Simulation summary

Formula, Space group, Method, Result
UCu2Cs2Se4, "C2/m, #12", r2SCAN+rVV10, electron DOS mass mde 7.4 m_e; Nc at 300 K 5.1e+20 cm⁻³; energy separation to the next conduction band of the same spin 0.23 eV; mh 1.8 m_e; mh* (DOS) 4.3 m_e; hole effective density of states (Nv) at 300 K 2.2e+20 cm⁻³
RhPS, P213, r2SCAN meta-GGA, electron DOS mass mde 9.4 m_e; Nc at 300 K 7.2e+20 cm⁻³; energy offset of the second conduction band from the first 0.04 eV; mh 0.46 m_e; mh* (DOS) 2.5 m_e; hole effective density of states (Nv) at 300 K 1e+20 cm⁻³
C16H19CrS2, "P-1, #2", r2SCAN+rVV10, electron DOS mass mde 5.8 m_e; Nc at 300 K 3.5e+20 cm⁻³; energy separation to the next conduction band of the same spin 0.06 eV; mh* (DOS) 19 m_e; hole effective density of states (Nv) at 300 K 2e+21 cm⁻³; E(VB) − E(VB−1) in the spin channel of the valence-band maximum 0.26 eV
BaCuCmSe3, "Cmcm, #63", r2SCAN+rVV10, electron DOS mass mde 0.65 m_e; Nc at 300 K 1.3e+19 cm⁻³; energy separation to the next conduction band of the same spin 0.44 eV; mh 0.97 m_e; mh* (DOS) 1.1 m_e; hole effective density of states (Nv) at 300 K 2.7e+19 cm⁻³
Cs2TeF6, "P63mc, #186", r2SCAN meta-GGA, electron DOS mass mde 1.4 m_e; Nc at 300 K 4.3e+19 cm⁻³; energy offset of the second conduction band from the first 0.57 eV; mh 12 m_e; mh* (DOS) 22 m_e; hole effective density of states (Nv) at 300 K 2.7e+21 cm⁻³
monoclinic double perovskite NbNdBa2O6, "C2/m, #12", r2SCAN meta-GGA, electron DOS mass mde 1.4 m_e; Nc at 300 K 4.3e+19 cm⁻³; energy offset of the second conduction band from the first 0.09 eV; mh 3.5 m_e; mh* (DOS) 11 m_e; hole effective density of states (Nv) at 300 K 9.3e+20 cm⁻³
SrB2S3O13, "Pnma, #62", r2SCAN meta-GGA, electron DOS mass mde 0.58 m_e; Nc at 300 K 1.1e+19 cm⁻³; energy offset of the second conduction band from the first 0.35 eV; mh 8.2 m_e; mh* (DOS) 15 m_e; hole effective density of states (Nv) at 300 K 1.4e+21 cm⁻³
K2CeBr4F2, C2/m, r2SCAN+rVV10, electron DOS mass mde 43 m_e; Nc at 300 K 7e+21 cm⁻³; energy offset of the second conduction band from the first 0.12 eV; mh 1.7 m_e; mh* (DOS) 3.2 m_e; hole effective density of states (Nv) at 300 K 1.5e+20 cm⁻³
Li2PuSnBr8, P-1, r2SCAN+rVV10, electron DOS mass mde 12 m_e; Nc at 300 K 9.8e+20 cm⁻³; energy separation to the next conduction band of the same spin 0.08 eV; mh 1.9 m_e; mh* (DOS) 2.4 m_e; hole effective density of states (Nv) at 300 K 9.3e+19 cm⁻³
CsCdN3O6, "R3, #146", r2SCAN meta-GGA, electron DOS mass mde 30 m_e; Nc at 300 K 4.1e+21 cm⁻³; energy offset of the second conduction band from the first 0.02 eV; mh 1.9 m_e; mh* (DOS) 7.5 m_e; hole effective density of states (Nv) at 300 K 5.1e+20 cm⁻³
SrLuSi4N7, P63mc, r2SCAN meta-GGA, electron DOS mass mde 0.59 m_e; Nc at 300 K 1.1e+19 cm⁻³; energy offset of the second conduction band from the first 0.04 eV; mh 1.9 m_e; mh* (DOS) 5.1 m_e; hole effective density of states (Nv) at 300 K 2.9e+20 cm⁻³
LaSiBO5, "P31, #144", r2SCAN meta-GGA, electron DOS mass mde 41 m_e; Nc at 300 K 6.5e+21 cm⁻³; energy offset of the second conduction band from the first 0.00 eV; mh 2.2 m_e; mh* (DOS) 9.7 m_e; hole effective density of states (Nv) at 300 K 7.6e+20 cm⁻³